Ga vacancy with added H near the interface of amorphous SiO2 on amorphous InGaZnO4 (model 2), within non-crystalline InGaZnO4, 2.4 Å from interface no. 1; HISS (remark: one site in one model; a metastable level in HSE06; includes a wider rearrangement of the stack; its depth differs with its charge; the same calculation in HSE06 missed its lab check); -1/-2 CTL referenced to the VBM of amorphous InGaZnO4: 1.72 eV